With HSE, we obtain for an As interstitial in cubic GaAs (charge 0, spin 1/2, about Cs symmetry, nucleus: As with 1 As at 2.38 Å and 3 Ga at 2.38 to 2.59 Å, part of the defect, 2.38 Å from the atom with the most spin) a CQ(⁷⁵As) of -127 MHz, an asymmetry of the EFG tensor of 0.21, a spin-up minus spin-down electron count in the atom's Voronoi cell of 0.230 electrons, a spin-up minus spin-down s occupation in the atom's PAW sphere of 0.001 electrons and a local p-channel spin population (PAW-sphere projection) of 0.123 electrons.